Relaxed structures from a DFT study of the reaction O-H* + Ge(NMe2)4 → O-Ge(NMe2)3* + HNMe2 (first ligand exchange) on hydroxylated α-Al2O3(0001), with 15.3 bridging OH per nm²

They can include metastable forms, forms that only their symmetry keeps from distorting, and reference structures, such as a clean host or a free molecule. Many lattices were held, and may come from another functional. Learned potentials proposed many of the starting structures, and made any amorphous part.

A slab (49 Al, 21 H and 84 O atoms), relaxed in r2SCAN+rVV10 with the first 35 atoms held:
154
Lattice="12.5758 0 0 -6.2879 10.891 0 0 0 27.5" pbc="T T F"
Al 0.001 0 6
Al 8.085 1.556 6
Al 3.594 3.112 6
Al -0.897 4.668 6
Al 7.187 6.224 6
Al 2.696 7.78 6
Al -1.796 9.335 6
O 11.002 0.59 6.137
O 1.299 1.069 6.137
O 3.871 1.453 6.137
O 6.511 2.146 6.137
O 9.383 2.625 6.137
O -0.621 3.009 6.137
O 2.019 3.702 6.137
O 4.892 4.181 6.137
O 7.464 4.565 6.137
O -2.472 5.258 6.137
O 0.401 5.737 6.137
O 2.972 6.121 6.137
O 5.612 6.814 6.137
O -4.091 7.293 6.137
O -1.519 7.677 6.137
O 1.121 8.369 6.137
O 3.994 8.848 6.137
O 6.565 9.233 6.137
O -3.37 9.925 6.137
O -0.498 10.404 6.137
O 2.074 10.788 6.137
Al 5.39 1.038 7.002
Al 0.899 2.594 7.002
Al 8.984 4.149 7.002
Al 4.492 5.705 7.002
Al 0.001 7.261 7.002
Al -4.49 8.817 7.002
Al 3.594 10.373 7.002
Al 2.696 0.518 7.279
Al 10.78 2.074 7.279
Al 6.289 3.63 7.279
Al 1.797 5.187 7.279
Al -2.693 6.743 7.28
Al 5.39 8.3 7.28
Al 0.898 9.855 7.28
O 4.277 0.066 8.279
O 6.787 0.562 8.276
O 9.6 0.935 8.276
O -0.213 1.621 8.279
O 2.296 2.115 8.275
O 5.106 2.491 8.278
O 7.868 3.181 8.282
O 10.38 3.67 8.276
O 0.615 4.043 8.279
O 3.376 4.735 8.281
O 5.887 5.227 8.28
O 8.698 5.598 8.279
O -1.112 6.287 8.279
O 1.4 6.78 8.281
O 4.205 7.153 8.281
O 6.971 7.846 8.278
O -3.089 8.336 8.276
O -0.281 8.708 8.278
O 2.478 9.404 8.278
O 4.992 9.895 8.274
O -4.77 10.266 8.276
Al 3.593 3.109 9.147
Al -0.899 4.665 9.145
Al 7.185 6.226 9.145
Al 8.087 1.555 9.155
Al 2.693 7.786 9.154
Al -1.791 9.333 9.156
Al -6.284 10.886 9.152
Al 5.391 1.035 9.609
Al 0.894 2.584 9.606
Al 8.975 4.149 9.607
Al 4.487 5.711 9.606
Al 0.006 7.262 9.607
Al -4.484 8.818 9.606
Al 3.593 10.379 9.608
O 3.812 8.741 10.448
O 8.363 0.136 10.452
O 11.194 0.479 10.459
O 1.122 0.959 10.465
O 3.867 1.675 10.456
O 6.693 2.044 10.46
O 9.192 2.526 10.468
O -0.627 3.225 10.457
O 2.198 3.583 10.463
O 4.691 4.081 10.47
O 7.451 4.797 10.468
O -2.291 5.138 10.464
O 0.208 5.628 10.471
O 2.968 6.335 10.477
O 5.794 6.71 10.468
O 8.309 7.184 10.455
O -1.51 7.882 10.466
O 1.312 8.252 10.47
O 6.573 9.462 10.452
O -3.17 9.795 10.464
O -0.678 10.293 10.457
Al 2.713 0.491 11.382
Al 10.776 2.056 11.386
Al 6.275 3.636 11.372
Al 1.79 5.181 11.374
Al -2.685 6.733 11.385
Al 5.398 8.33 11.389
Al 0.917 9.878 11.389
Al -0.003 0.023 11.727
Al 8.059 1.597 11.732
Al 3.547 3.101 11.713
Al -0.934 4.646 11.708
Al 7.18 6.266 11.701
Al 2.718 7.802 11.72
Al -1.775 9.329 11.732
O 6.919 0.479 12.577
H 4.864 0.556 12.634
O 9.598 1.106 12.559
O -0.416 1.543 12.623
O 2.446 1.969 12.611
H 0.337 2.159 12.64
O 5.105 2.692 12.552
O 7.635 3.136 12.619
O 10.52 3.533 12.601
H 8.388 3.753 12.647
O 0.623 4.215 12.552
O 3.128 4.623 12.638
O 5.982 5.182 12.611
O 8.698 5.764 12.568
O -1.334 6.151 12.643
O 1.523 6.71 12.621
O 4.241 7.444 12.628
O 6.784 7.782 12.6
O -2.903 8.2 12.612
H 7.523 8.415 12.635
O -0.234 8.996 12.625
O 2.296 9.333 12.585
O 5.133 9.808 12.569
H 3.056 9.938 12.635
O -4.75 10.414 12.555
O -2.203 10.863 12.606
H 3.964 5.105 12.655
H -0.506 6.645 12.653
H 4.686 6.626 12.872
H 0.209 8.183 12.888
H 7.166 0.104 13.427
H 2.855 1.675 13.429
H -1.678 3.252 13.438
H 6.36 4.883 13.445
H 5.353 9.444 13.43
H 9.777 1.307 13.478
H 5.318 2.816 13.477
H 0.809 4.402 13.472
H 8.851 6.063 13.466
H 1.909 6.447 13.464
H -2.508 7.946 13.451
H -4.582 10.645 13.469

A slab (49 Al, 6 C, 1 Ge, 38 H, 3 N and 84 O atoms), relaxed in r2SCAN+rVV10 with the first 35 atoms held:
181
Lattice="12.5758 0 0 -6.2879 10.891 0 0 0 27.5" pbc="T T F"
Al 0.001 0 6
Al 8.085 1.556 6
Al 3.594 3.112 6
Al -0.897 4.668 6
Al 7.187 6.224 6
Al 2.696 7.78 6
Al -1.796 9.335 6
O 11.002 0.59 6.137
O 1.299 1.069 6.137
O 3.871 1.453 6.137
O 6.511 2.146 6.137
O 9.383 2.625 6.137
O -0.621 3.009 6.137
O 2.019 3.702 6.137
O 4.892 4.181 6.137
O 7.464 4.565 6.137
O -2.472 5.258 6.137
O 0.401 5.737 6.137
O 2.972 6.121 6.137
O 5.612 6.814 6.137
O -4.091 7.293 6.137
O -1.519 7.677 6.137
O 1.121 8.369 6.137
O 3.994 8.848 6.137
O 6.565 9.233 6.137
O -3.37 9.925 6.137
O -0.498 10.404 6.137
O 2.074 10.789 6.137
Al 5.391 1.038 7.002
Al 0.899 2.594 7.002
Al 8.984 4.149 7.002
Al 4.492 5.705 7.002
Al 0.001 7.261 7.002
Al -4.491 8.817 7.002
Al 3.594 10.373 7.002
Al 2.696 0.519 7.278
Al 10.78 2.075 7.278
Al 6.289 3.631 7.28
Al 1.798 5.188 7.281
Al -2.694 6.742 7.278
Al 5.39 8.299 7.281
Al 0.899 9.854 7.279
O 4.277 0.065 8.278
O 6.788 0.559 8.276
O 9.6 0.932 8.277
O -0.214 1.622 8.277
O 2.298 2.114 8.275
O 5.108 2.488 8.277
O 7.869 3.178 8.279
O 10.379 3.672 8.273
O 0.619 4.045 8.278
O 3.377 4.737 8.285
O 5.888 5.227 8.277
O 8.7 5.6 8.277
O -1.111 6.287 8.277
O 1.402 6.782 8.28
O 4.203 7.151 8.288
O 6.968 7.846 8.279
O -3.095 8.338 8.274
O -0.28 8.709 8.278
O 2.478 9.403 8.278
O 4.992 9.895 8.276
O -4.773 10.267 8.277
Al 0.003 0.001 9.149
Al 3.595 3.109 9.148
Al -0.896 4.665 9.144
Al 7.184 6.222 9.147
Al 8.087 1.554 9.15
Al 2.692 7.785 9.158
Al -1.795 9.331 9.151
Al 5.392 1.033 9.606
Al 0.9 2.596 9.607
Al 8.981 4.149 9.604
Al 4.48 5.706 9.615
Al 0.001 7.262 9.608
Al -4.492 8.821 9.605
Al 3.593 10.374 9.607
O -0.63 3.233 10.44
O -1.532 7.891 10.444
O 8.363 0.121 10.459
O 11.19 0.479 10.464
O 1.116 0.966 10.463
O 3.875 1.673 10.458
O 6.699 2.033 10.461
O 9.196 2.521 10.461
O 2.213 3.582 10.462
O 4.71 4.074 10.463
O 7.465 4.791 10.459
O -2.287 5.145 10.462
O 0.223 5.643 10.476
O 2.958 6.336 10.507
O 5.792 6.7 10.468
O 8.293 7.188 10.457
O 1.315 8.247 10.47
O 3.808 8.743 10.455
O 6.567 9.462 10.459
O -3.183 9.81 10.465
O -0.685 10.293 10.458
Al 2.704 0.512 11.382
Al 10.781 2.077 11.375
Al 6.296 3.626 11.376
Al 1.795 5.158 11.427
Al -2.701 6.74 11.37
Al 5.395 8.309 11.379
Al 0.899 9.851 11.388
Al -0.015 0.032 11.718
Al 8.067 1.572 11.719
Al 3.582 3.116 11.71
Al -0.909 4.683 11.704
Al 7.162 6.248 11.712
Al 2.677 7.787 11.731
Al -1.805 9.35 11.722
O 0.622 4.201 12.523
H -0.586 6.868 12.53
O -0.262 8.89 12.519
O 6.934 0.448 12.587
H 4.841 0.579 12.647
O 9.612 1.102 12.561
O -0.417 1.558 12.618
O 2.462 1.992 12.612
H 0.328 2.189 12.626
O 5.125 2.654 12.561
O 7.67 3.099 12.622
O -2.04 3.563 12.603
H 8.43 3.708 12.641
O 3.188 4.634 12.625
O 6.054 5.105 12.611
H 3.929 5.262 12.589
O 8.706 5.774 12.568
O -1.308 6.221 12.614
O 4.236 7.361 12.558
O 6.775 7.773 12.619
O -2.94 8.219 12.598
H 7.532 8.385 12.631
O 2.285 9.322 12.616
O 5.155 9.791 12.612
H 3.038 9.941 12.633
O -4.764 10.438 12.565
O -2.217 10.872 12.623
O 1.621 6.679 12.772
H 7.266 0.126 13.429
H 2.887 1.692 13.421
H -1.622 3.26 13.414
H 6.496 4.795 13.407
H 4.321 7.707 13.45
H -2.551 7.956 13.437
H 0.037 8.687 13.432
H 5.578 9.488 13.421
H 9.775 1.366 13.467
H 5.291 2.926 13.464
H 0.759 4.426 13.478
H 8.837 6.096 13.461
H -4.595 10.715 13.466
H 4.564 5.882 14.299
Ge 1.574 6.638 14.535
H -1.207 5.197 14.843
N 0.516 8.1 15.038
N 0.87 4.982 15.059
H -1.355 7.144 15.098
H 2.161 9.408 15.131
H 2.79 4.14 15.155
H 0.559 10.181 15.219
C 4.405 6.21 15.321
H -1.381 8.885 15.413
H -0.668 3.664 15.537
C -0.486 4.749 15.529
N 3.134 6.896 15.491
C 1.154 9.311 15.536
H 1.469 3.052 15.576
H 5.232 6.886 15.586
C -0.82 7.955 15.591
C 1.836 4.082 15.68
H 4.482 5.332 15.985
H -0.673 5.115 16.551
H 1.201 9.346 16.635
H -0.826 7.77 16.678
H 1.994 4.277 16.752
C 2.885 7.117 16.91
H 1.847 7.396 17.102
H 3.525 7.923 17.298
H 3.1 6.213 17.501

A slab (49 Al, 6 C, 1 Ge, 38 H, 3 N and 84 O atoms), relaxed in r2SCAN+rVV10 with the first 35 atoms held:
181
Lattice="12.5758 0 0 -6.2879 10.891 0 0 0 27.5" pbc="T T F"
Al 0.001 0 6
Al 8.085 1.556 6
Al 3.594 3.112 6
Al -0.897 4.668 6
Al 7.187 6.224 6
Al 2.696 7.78 6
Al -1.796 9.335 6
O 11.002 0.59 6.137
O 1.299 1.069 6.137
O 3.871 1.453 6.137
O 6.511 2.146 6.137
O 9.383 2.625 6.137
O -0.621 3.009 6.137
O 2.019 3.702 6.137
O 4.892 4.181 6.137
O 7.464 4.565 6.137
O -2.472 5.258 6.137
O 0.401 5.737 6.137
O 2.972 6.121 6.137
O 5.612 6.814 6.137
O -4.091 7.293 6.137
O -1.519 7.677 6.137
O 1.121 8.369 6.137
O 3.994 8.848 6.137
O 6.565 9.233 6.137
O -3.37 9.925 6.137
O -0.498 10.404 6.137
O 2.074 10.789 6.137
Al 5.391 1.038 7.002
Al 0.899 2.594 7.002
Al 8.984 4.149 7.002
Al 4.492 5.705 7.002
Al 0.001 7.261 7.002
Al -4.491 8.817 7.002
Al 3.594 10.373 7.002
Al 2.696 0.519 7.277
Al 10.78 2.075 7.279
Al 6.289 3.631 7.279
Al 1.797 5.188 7.281
Al -2.694 6.742 7.278
Al 5.39 8.299 7.281
Al 0.9 9.855 7.28
O 4.276 0.066 8.276
O 6.789 0.559 8.277
O 9.599 0.932 8.28
O -0.215 1.623 8.278
O 2.297 2.115 8.274
O 5.108 2.488 8.276
O 7.871 3.178 8.28
O 10.381 3.671 8.276
O 0.618 4.046 8.279
O 3.376 4.737 8.284
O 5.889 5.225 8.272
O 8.701 5.599 8.277
O -1.111 6.287 8.278
O 1.399 6.784 8.28
O 4.203 7.153 8.289
O 6.97 7.847 8.275
O -3.094 8.339 8.272
O -0.28 8.71 8.277
O 2.479 9.402 8.282
O 4.991 9.894 8.278
O -4.773 10.268 8.275
Al 0.003 0 9.149
Al 3.596 3.11 9.146
Al -0.896 4.667 9.148
Al 7.184 6.221 9.142
Al -1.794 9.333 9.147
Al 8.088 1.553 9.153
Al 2.689 7.782 9.163
Al 5.392 1.035 9.605
Al 0.9 2.596 9.606
Al 8.983 4.148 9.605
Al 4.48 5.709 9.615
Al 0.002 7.266 9.61
Al -4.49 8.819 9.602
Al 3.591 10.372 9.611
O 5.808 6.699 10.449
O -1.534 7.893 10.44
O 8.362 0.12 10.467
O 11.189 0.479 10.466
O 1.114 0.966 10.461
O 3.875 1.676 10.457
O 6.699 2.034 10.463
O 9.199 2.521 10.466
O -0.623 3.236 10.451
O 2.211 3.583 10.46
O 4.711 4.077 10.459
O 7.466 4.787 10.461
O -2.283 5.143 10.464
O 0.224 5.647 10.48
O 2.944 6.339 10.491
O 8.298 7.186 10.454
O 1.315 8.252 10.476
O 3.808 8.739 10.468
O 6.57 9.46 10.455
O -3.186 9.813 10.459
O -0.688 10.296 10.454
Al 2.701 0.515 11.376
Al 10.784 2.078 11.38
Al 6.293 3.628 11.378
Al 1.802 5.165 11.414
Al -2.698 6.739 11.367
Al 5.404 8.303 11.37
Al 0.89 9.85 11.396
Al -0.016 0.026 11.718
Al 8.065 1.573 11.724
Al 3.579 3.123 11.708
Al -0.904 4.687 11.713
Al 7.168 6.242 11.705
Al 2.686 7.793 11.744
Al -1.815 9.353 11.714
O 0.634 4.229 12.543
H -0.585 6.873 12.53
O 4.261 7.315 12.497
O -0.278 8.902 12.516
O 6.926 0.453 12.589
H 4.841 0.576 12.639
O 9.612 1.104 12.567
O -0.414 1.554 12.621
O 2.462 1.993 12.612
H 0.337 2.175 12.633
O 5.12 2.661 12.562
O 7.667 3.102 12.625
O -2.03 3.562 12.613
H 8.424 3.714 12.643
O 3.183 4.646 12.607
O 6.049 5.115 12.614
H 3.93 5.267 12.604
O 8.709 5.769 12.564
O -1.307 6.225 12.613
O 6.777 7.765 12.617
O -2.95 8.221 12.589
H 7.534 8.377 12.637
O 2.288 9.334 12.631
O 5.156 9.782 12.598
H 3.026 9.971 12.617
O -4.763 10.438 12.563
O -2.222 10.877 12.619
O 1.622 6.731 12.798
H 7.223 0.137 13.446
H 2.911 1.672 13.4
H -1.601 3.257 13.418
H 6.484 4.807 13.415
H 4.534 7.208 13.406
H -2.574 7.97 13.437
H 5.55 9.454 13.411
H 9.772 1.376 13.471
H 5.28 2.941 13.464
H 0.833 4.488 13.471
H 8.842 6.085 13.458
H -0.065 8.694 13.456
H -4.604 10.723 13.463
H 3.701 8.821 14.364
Ge 1.537 6.753 14.558
H -1.531 6.92 14.902
H 2.027 3.144 15.019
H -0.989 5.056 15.038
N 0.238 8.038 15.029
N 1.116 5.027 15.1
H 3.151 4.498 15.176
H 1.67 9.564 15.233
C 3.896 8.342 15.321
H 4.967 8.08 15.378
H -0.259 3.508 15.46
C 2.184 4.118 15.502
N 3.068 7.162 15.505
C -1.081 7.687 15.533
H -1.721 8.581 15.497
C -0.177 4.596 15.602
C 0.771 9.201 15.732
H 0.021 10.003 15.699
H 3.71 9.086 16.113
H 2.204 3.963 16.592
H -1.074 7.332 16.576
H -0.322 4.797 16.675
H 1.006 9.009 16.791
C 3.035 6.781 16.909
H 2.259 6.041 17.105
H 3.997 6.349 17.219
H 2.841 7.651 17.557

A slab (49 Al, 6 C, 1 Ge, 38 H, 3 N and 84 O atoms), relaxed in r2SCAN+rVV10 with the first 35 atoms held:
181
Lattice="12.5758 0 0 -6.2879 10.891 0 0 0 27.5" pbc="T T F"
Al 0.001 0 6
Al 8.085 1.556 6
Al 3.594 3.112 6
Al -0.897 4.668 6
Al 7.187 6.224 6
Al 2.696 7.78 6
Al -1.796 9.335 6
O 11.002 0.59 6.137
O 1.299 1.069 6.137
O 3.871 1.453 6.137
O 6.511 2.146 6.137
O 9.383 2.625 6.137
O -0.621 3.009 6.137
O 2.019 3.702 6.137
O 4.892 4.181 6.137
O 7.464 4.565 6.137
O -2.472 5.258 6.137
O 0.401 5.737 6.137
O 2.972 6.121 6.137
O 5.612 6.814 6.137
O -4.091 7.293 6.137
O -1.519 7.677 6.137
O 1.121 8.369 6.137
O 3.994 8.848 6.137
O 6.565 9.233 6.137
O -3.37 9.925 6.137
O -0.498 10.404 6.137
O 2.074 10.789 6.137
Al 5.391 1.038 7.002
Al 0.899 2.594 7.002
Al 8.984 4.149 7.002
Al 4.492 5.705 7.002
Al 0.001 7.261 7.002
Al -4.491 8.817 7.002
Al 3.594 10.373 7.002
Al 2.695 0.519 7.277
Al 10.78 2.075 7.278
Al 6.289 3.632 7.278
Al 1.798 5.188 7.281
Al -2.694 6.742 7.279
Al 5.39 8.298 7.281
Al 0.9 9.854 7.278
O 4.277 0.066 8.277
O 6.789 0.56 8.275
O 9.6 0.932 8.276
O -0.213 1.622 8.277
O 2.297 2.115 8.275
O 5.108 2.488 8.277
O 7.87 3.179 8.277
O 10.38 3.672 8.273
O 0.619 4.046 8.279
O 3.376 4.736 8.283
O 5.888 5.225 8.273
O 8.7 5.6 8.277
O -1.111 6.289 8.281
O 1.398 6.785 8.281
O 4.202 7.151 8.287
O 6.971 7.847 8.276
O -3.092 8.338 8.274
O -0.279 8.711 8.279
O 2.475 9.401 8.282
O 4.991 9.894 8.276
O -4.773 10.268 8.277
Al 8.089 1.555 9.146
Al 3.595 3.111 9.146
Al -0.896 4.664 9.149
Al 7.183 6.222 9.146
Al -1.794 9.333 9.143
Al 2.692 7.782 9.165
Al -6.286 10.89 9.152
Al 5.393 1.037 9.603
Al 0.898 2.595 9.607
Al 8.983 4.153 9.604
Al 4.48 5.711 9.616
Al 0.001 7.26 9.61
Al -4.495 8.818 9.605
Al 3.593 10.369 9.609
O -0.627 3.235 10.443
O 5.807 6.702 10.45
O 8.36 0.125 10.458
O 11.189 0.48 10.463
O 1.115 0.966 10.463
O 3.875 1.672 10.458
O 6.699 2.036 10.458
O 9.197 2.522 10.459
O 2.214 3.58 10.464
O 4.706 4.076 10.465
O 7.466 4.79 10.458
O -2.283 5.147 10.462
O 0.223 5.645 10.48
O 2.936 6.328 10.487
O 8.302 7.188 10.457
O -1.523 7.9 10.454
O 1.301 8.243 10.494
O 3.8 8.737 10.453
O 6.567 9.461 10.458
O -3.184 9.812 10.459
O -0.681 10.298 10.457
Al 2.698 0.513 11.377
Al 10.784 2.079 11.375
Al 6.296 3.633 11.372
Al 1.796 5.16 11.411
Al -2.695 6.738 11.377
Al 5.393 8.305 11.39
Al 0.904 9.853 11.382
Al -0.016 0.026 11.724
Al 8.066 1.58 11.711
Al 3.581 3.114 11.71
Al -0.909 4.691 11.715
Al 7.165 6.253 11.709
Al -1.819 9.35 11.702
Al 2.682 7.78 11.75
O 0.63 4.213 12.521
O 4.252 7.365 12.491
O 6.934 0.45 12.598
H 4.838 0.589 12.625
O 9.606 1.109 12.56
O -0.416 1.558 12.619
O 2.466 1.989 12.612
H 0.329 2.187 12.623
O 5.128 2.65 12.553
O 7.661 3.102 12.622
O -2.043 3.561 12.596
H 8.417 3.715 12.645
O 3.193 4.637 12.632
O 6.036 5.118 12.598
H 3.961 5.235 12.588
O 8.703 5.767 12.56
O -1.321 6.216 12.623
H -0.588 6.857 12.64
O 6.779 7.773 12.62
O -2.941 8.221 12.6
H 7.537 8.384 12.639
O -0.281 8.878 12.559
O 2.294 9.342 12.601
O 5.139 9.8 12.594
H 3.065 9.94 12.608
O -4.759 10.439 12.56
O -2.21 10.87 12.62
O 1.642 6.699 12.837
H 7.315 0.19 13.441
H 2.888 1.668 13.414
H -1.638 3.27 13.418
H 6.444 4.825 13.419
H 4.345 7.076 13.422
H -2.537 7.935 13.425
H 5.462 9.447 13.427
H 9.78 1.366 13.466
H 5.345 2.859 13.461
H 0.813 4.414 13.472
H 8.863 6.05 13.461
H -0.202 9.179 13.465
H -4.598 10.695 13.468
H 1.364 9.321 14.448
Ge 1.935 6.432 14.562
H 2.777 3.532 14.938
H 4.445 4.611 14.895
N 3.761 6.586 15.006
N 1.138 4.828 15.07
H 3.612 8.684 15.135
H -0.75 3.943 15.214
H -0.767 5.716 15.177
H 1.241 2.76 15.31
C 0.983 9.067 15.439
C 1.859 3.646 15.509
C 4.541 5.483 15.541
C -0.231 4.848 15.564
H 5.6 5.776 15.553
N 1.039 7.636 15.637
H 5.17 8 15.616
H -0.043 9.454 15.57
C 4.083 7.85 15.664
H 1.612 9.601 16.173
H 2.093 3.659 16.586
H 4.264 5.2 16.57
H -0.29 4.846 16.662
H 3.785 7.89 16.723
C 0.99 7.291 17.047
H 1.271 6.248 17.212
H -0.022 7.432 17.457
H 1.674 7.917 17.641

A slab (49 Al, 6 C, 1 Ge, 38 H, 3 N and 84 O atoms), relaxed in r2SCAN+rVV10 with the first 35 atoms held:
181
Lattice="12.5758 0 0 -6.2879 10.891 0 0 0 27.5" pbc="T T F"
Al 0.001 0 6
Al 8.085 1.556 6
Al 3.594 3.112 6
Al -0.897 4.668 6
Al 7.187 6.224 6
Al 2.696 7.78 6
Al -1.796 9.335 6
O 11.002 0.59 6.137
O 1.299 1.069 6.137
O 3.871 1.453 6.137
O 6.511 2.146 6.137
O 9.383 2.625 6.137
O -0.621 3.009 6.137
O 2.019 3.702 6.137
O 4.892 4.181 6.137
O 7.464 4.565 6.137
O -2.472 5.258 6.137
O 0.401 5.737 6.137
O 2.972 6.121 6.137
O 5.612 6.814 6.137
O -4.091 7.293 6.137
O -1.519 7.677 6.137
O 1.121 8.369 6.137
O 3.994 8.848 6.137
O 6.565 9.233 6.137
O -3.37 9.925 6.137
O -0.498 10.404 6.137
O 2.074 10.788 6.137
Al 5.39 1.038 7.002
Al 0.899 2.594 7.002
Al 8.984 4.149 7.002
Al 4.492 5.705 7.002
Al 0.001 7.261 7.002
Al -4.49 8.817 7.002
Al 3.594 10.373 7.002
Al 2.696 0.519 7.278
Al 10.78 2.075 7.278
Al 6.289 3.631 7.28
Al 1.798 5.188 7.281
Al -2.694 6.742 7.279
Al 5.39 8.299 7.281
Al 0.899 9.854 7.279
O 4.276 0.065 8.278
O 6.788 0.559 8.276
O 9.6 0.933 8.277
O -0.214 1.623 8.277
O 2.298 2.115 8.275
O 5.108 2.488 8.277
O 7.87 3.179 8.279
O 10.38 3.672 8.274
O 0.618 4.046 8.278
O 3.377 4.737 8.285
O 5.888 5.227 8.277
O 8.7 5.6 8.277
O -1.111 6.287 8.278
O 1.402 6.782 8.28
O 4.203 7.151 8.288
O 6.968 7.846 8.28
O -3.095 8.339 8.274
O -0.28 8.709 8.278
O 2.478 9.403 8.278
O 4.992 9.895 8.276
O -4.773 10.268 8.277
Al 0.003 0.001 9.149
Al 3.596 3.109 9.149
Al -0.895 4.665 9.146
Al 7.185 6.222 9.147
Al 8.087 1.554 9.15
Al 2.692 7.785 9.157
Al -1.795 9.331 9.151
Al 5.391 1.033 9.606
Al 0.9 2.596 9.607
Al 8.982 4.15 9.604
Al 4.481 5.706 9.615
Al 0.001 7.262 9.609
Al -4.492 8.821 9.605
Al 3.592 10.374 9.607
O -0.629 3.234 10.442
O -1.531 7.892 10.445
O 8.362 0.122 10.459
O 11.189 0.48 10.464
O 1.116 0.966 10.463
O 3.875 1.673 10.459
O 6.699 2.034 10.46
O 9.197 2.521 10.461
O 2.213 3.583 10.463
O 4.71 4.075 10.463
O 7.465 4.791 10.459
O -2.286 5.145 10.463
O 0.224 5.644 10.477
O 2.958 6.336 10.506
O 5.793 6.7 10.468
O 8.294 7.188 10.458
O 1.315 8.248 10.469
O 3.809 8.743 10.454
O 6.567 9.462 10.458
O -3.184 9.81 10.465
O -0.685 10.293 10.457
Al 2.703 0.512 11.382
Al 10.781 2.078 11.376
Al 6.296 3.626 11.376
Al 1.797 5.16 11.428
Al -2.7 6.741 11.37
Al 5.396 8.309 11.379
Al 0.898 9.851 11.387
Al -0.015 0.032 11.718
Al 8.066 1.572 11.719
Al 3.581 3.117 11.712
Al -0.908 4.684 11.706
Al 7.162 6.248 11.712
Al 2.679 7.79 11.729
Al -1.804 9.351 11.723
O 0.624 4.207 12.53
H -0.585 6.872 12.531
O -0.262 8.89 12.52
O 6.933 0.449 12.586
H 4.84 0.58 12.647
O 9.612 1.103 12.561
O -0.417 1.558 12.619
O 2.461 1.993 12.612
H 0.329 2.187 12.629
O 5.124 2.655 12.562
O 7.67 3.099 12.622
O -2.04 3.564 12.603
H 8.43 3.708 12.641
O 3.188 4.635 12.627
O 6.055 5.105 12.611
H 3.929 5.263 12.592
O 8.706 5.774 12.568
O -1.307 6.224 12.613
O 4.237 7.362 12.557
O 6.775 7.773 12.618
O -2.939 8.22 12.601
H 7.532 8.386 12.632
O 2.288 9.326 12.612
O 5.154 9.792 12.611
H 3.039 9.946 12.628
O -4.764 10.438 12.564
O -2.217 10.873 12.624
O 1.624 6.686 12.774
H 7.262 0.129 13.43
H 2.884 1.691 13.421
H -1.621 3.259 13.414
H 6.5 4.792 13.405
H 4.322 7.705 13.45
H -2.544 7.954 13.435
H 0.036 8.699 13.436
H 5.571 9.49 13.424
H 9.773 1.368 13.467
H 5.286 2.932 13.464
H 0.77 4.438 13.481
H 8.835 6.099 13.46
H -4.596 10.713 13.466
H 4.587 5.888 14.295
Ge 1.591 6.659 14.536
H -1.199 5.233 14.801
N 0.543 8.128 15.04
N 0.873 5.012 15.071
H 2.189 9.44 15.089
H 2.793 4.179 15.243
H -1.328 7.175 15.153
H 0.59 10.209 15.228
C 4.425 6.211 15.317
H -0.678 3.688 15.485
C -0.497 4.773 15.499
N 3.157 6.905 15.486
H -1.336 8.91 15.5
C 1.195 9.339 15.524
H 1.461 3.084 15.605
H 5.254 6.882 15.59
C -0.772 7.976 15.64
C 1.817 4.115 15.726
H 4.495 5.331 15.979
H -0.709 5.121 16.521
H 1.274 9.372 16.621
H -0.739 7.77 16.723
H 1.93 4.308 16.804
C 2.912 7.13 16.905
H 1.878 7.425 17.095
H 3.566 7.925 17.292
H 3.113 6.222 17.495
